Q: What does r²SCAN, of the electrons alone give for RbAuS (No. 63)?
A: The n is 2.039.

Q: What does DFT-HSE06 give for Cu2CdO2 (No. 141)?
A: The calculated smallest direct gap is 1.44 eV, the theoretical density is 6.81 g cm⁻³ and the energy above the convex hull of competing phases is 85 meV/atom.

Task: estimate the DFT-PBEsol result for ScTiSi (P4/nmm) (wavelength: 633, thickness: 10).
Answer: plasma energy (minimum over polarisation directions) 1.81 eV, reflectivity at 633 nm 56 %, LSPR quality factor −ε′/ε″ (λ = 633 nm) 0.00, lightness index L* 79, red–green coordinate a* 3 and CIE b* 1

Q: What does DFT-r2SCAN give for SrPdAg4 (No. 65)?
A: The theoretical density is 8.28 g cm⁻³ and the DOS(E_F) is 0.305 per eV per atom.

Task: estimate the DFT-r2SCAN result for Zn2TiO4 (No. 9).
Answer: net magnetic moment μ 0.00 μB/atom

Task: estimate the r²SCAN, fully quasi-harmonic result for Ba2H3Br (No. 164).
Answer: orientationally averaged coefficient of linear thermal expansion α_L at 300 K from fully quasiharmonic r²SCAN calculations 28.2 ppm/K

Q: What does DFT-r2SCAN give for La2YNb3O12 (No. 15)?
A: The E_form is -3.43 eV/atom.

Q: What does DFT-r2SCAN give for BaTl6 (No. 148)?
A: The total solar absorptance of a smooth, flat surface is 23 %, the LSPR quality factor −ε′/ε″ (λ = 633 nm) is 1.05, the reflectivity at 633 nm is 76 %, the visible light transmission (VLT) at 10 nm film thickness is 22 % and the difference in %R between polarizations (λ = 633 nm) is 0 points.

Q: What does DFT-r2SCAN give for Pt3CuAl8 (No. 139)?
A: The theoretical density is 7.11 g cm⁻³, the energy above the convex hull of competing phases is 3 meV/atom, the cohesive energy is 4.91 eV/atom and the DOS(E_F) is 0.36 per eV per atom.

Task: estimate the rev-vdW-DF2 result for Li2H (No. 166).
Answer: theoretical density 0.71 g cm⁻³, energy above the convex hull of competing phases 45 meV/atom and DOS(E_F) 0.19 per eV per atom

Experimentally, PdBr2 (P21/c) has a formation enthalpy of -104.2 kJ/mol (298 K).
Q: What does r²SCAN+rVV10 give for PdBr2 (No. 15)?
A: The E_form is -0.38 eV/atom.

Task: estimate the r²SCAN with spin-orbit coupling result for SnGeI4 (P21) (temperature: 300, doping: 20).
Answer: n-type conductivity mass at 300 K and a doping level of 10²⁰ cm⁻³ 0.34 mₑ, peak thermoelectric power factor (PF) for electrons at 300 K with a constant relaxation time of 10 fs 37.1 μW/(cm K²), best-axis power factor S²σ at optimal electron doping at 300 K for a relaxation time of 10 fs 109.5 μW/(cm K²), conductivity effective mass at a hole concentration of 10²⁰ cm⁻³ and 300 K 0.59 mₑ, power factor S²σ at optimal hole doping at 300 K for a relaxation time of 10 fs 12.7 μW/(cm K²) and best-axis power factor S²σ at optimal hole doping at 300 K for a relaxation time of 10 fs 33.1 μW/(cm K²)